Simulation summary

| crystal | case | method | quadrupole coupling eQVzz/h of ³⁵Cl [MHz] | field-gradient asymmetry η | net spin on the atom (in its Voronoi cell) [electrons] | net p spin on the atom (in its PAW sphere) [electrons] | net d spin on the atom (in its PAW sphere) [electrons] |
|---|---|---|---|---|---|---|---|
| baddeleyite (ZrO2) | Cl atom occupying an O lattice site paired with a C atom occupying an O lattice site, charge -2, spin 1/2, on the O site with 4 Zr at a mean 2.21 Å and the O site with 3 Zr at a mean 2.09 Å, about C1 symmetry, nucleus: Cl with 3 Zr at 2.41 to 2.64 Å, 2 O at 2.63 to 2.69 Å and 1 C at 2.72 Å, part of the defect, 2.41 Å from the atom with the most spin | hybrid DFT (HSE06) | 11.5 | 0.63 | 0.015 | -0.003 | 0.004 |